Computed values

SrNiRuGe₂ (space group I4̄m2)
functional: MACE-MPA-0 (machine-learned potential)
G_VRH: 38.92 GPa
E_Hill: 97.97 GPa
C11: 127.7 GPa
C12: 31.97 GPa
C13: 51.51 GPa
C33: 86.96 GPa